First-principles data

We ran r²SCAN+rVV10 on the reaction SiH2(NEt2)2 → C8H21N2Si* + H* (by C-H scission; SiH2(NEt2)2 = bis(diethylamino)silane) at a full inhibitor layer of aniline (bound by aniline → C6H6N* + ½ H2; 5.4 per nm²), less one molecule per cell, on Cu(111) (clean surface) (cell footprint 1.48 nm²) and found that its Bader charge of the reacting Cu atom at the transition state is 0.19 e, its Bader charge of the reacting C atom at the transition state is -0.18 e and its Bader charge of the reacting H atom at the transition state is -0.13 e.